When Hf2ZrTa3Fe6 in Cmmm is calculated with PET-OMat-S (machine-learned potential) (remark: without LO-TO splitting), the top optical phonon is 224 cm⁻¹. When Zn3Sn3SbP5 in Cm is calculated with DFT (PBEsol) (remark: doubtful: it relaxed to a cell whose proportions differ from the given one's by over 8%), the density of states within about 0.4 eV of the Fermi level is 0.139 states/eV per atom and the energy of mixing from ZnSnP2 and ZnSnSb2 in the R3m structure is 29.51 meV/atom.